SnGe2C3 [Imm2]; DFT (r2SCAN); formation energy: 0.48 eV per atom
CoNiAsP [Pmm2]; DFT (PBE); formation energy: -0.34 eV per atom
TiCrTe4 [C2/m, #12]; rev-vdW-DF2; formation energy: -0.42 eV per atom
Zn3STe2 [C222, #21]; PET-MAD-S 1.6 (machine-learned potential); formation energy: -0.69 eV per atom
ordered Zr0.5Hf0.25Ti0.25GeSi [C2, #5]; MS2 (remark: doubtful: it includes the strain energy of another functional's geometry); formation energy: -0.49 eV per atom
ordered Ta0.5Nb0.5MoO4 [P-1, #2]; DFT (PBE); formation energy: -2.07 eV per atom
Zn2CdMn3Te6 [P312, #149]; DFT (PBE) (remark: not the ground state); formation energy: -0.12 eV per atom
LaB5C [P4mm, #99]; r2SCAN+SOC (remark: doubtful: it includes the strain energy of another functional's geometry); formation energy: -0.38 eV per atom
Ba2N [R-3m]; AM05; formation energy: -0.63 eV per atom
PbCl2 [Fm-3m, #225]; MACE-MPA-0 (machine-learned potential); formation energy: -1.29 eV per atom; vs measured: PbCl2 (Pnma): formation enthalpy -85.71 kcal/mol (291 K)
SnSSe [C2/m]; DFT (PBEsol) (remark: doubtful: it includes the strain energy of another functional's geometry); formation energy: -0.40 eV per atom
HfTiNbN3 [Imm2, #44]; PET-OMat-S (machine-learned potential); formation energy: -1.52 eV per atom
RbGeCl3 [P21/m]; DFT (r2SCAN); formation energy: -1.50 eV per atom
Cu3TaSeS3 [R3m, #160]; DFT-LDA (remark: doubtful: it includes the strain energy of another functional's geometry); formation energy: -0.64 eV per atom
PtCoO2 [R-3m]; DFT (PBE) (remark: doubtful: it includes the strain energy of another functional's geometry); formation energy: -0.81 eV per atom
CoPtAl2 [P21, #4]; MACE-MPA-0 (machine-learned potential); formation energy: -0.75 eV per atom
NiCu2Al [F-43m]; DFT (PBEsol); formation energy: -0.28 eV per atom
double perovskite MgLa2TiO6; DFT-LDA (remark: doubtful: it includes the strain energy of another functional's geometry); formation energy: -3.56 eV per atom
GeSiO4 [I41md]; PBEsol+D3(BJ) (remark: doubtful: it includes the strain energy of another functional's geometry); formation energy: -2.27 eV per atom
Hf2ZrSe4Te2 [C2/m, #12]; PBE+D3(BJ); formation energy: -1.16 eV per atom
ordered In0.5Al0.5N [P3m1, #156]; DFT-LDA (remark: doubtful: it includes the strain energy of another functional's geometry); formation energy: -0.87 eV per atom
LaPtGa [P-62m]; DFT (r2SCAN); formation energy: -1.12 eV per atom
wurtzite GaAs [P63mc]; DFT (PBE) (remark: doubtful: it includes the strain energy of another functional's geometry); formation energy: -0.33 eV per atom; vs measured: GaAs (F-43m): formation enthalpy -17 kcal/mol (298 K)
ordered TaWSe3.5Te0.5 [Cm, #8]; MACE-MPA-0 (machine-learned potential) (remark: doubtful: it includes the strain energy of another functional's geometry); formation energy: -0.61 eV per atom